{"compound": "C6H4F4I2N2", "space_group": "P-1", "method": "HSE06+D3", "remark": "doubtful", "mean electron mass [m_e]": 5.29}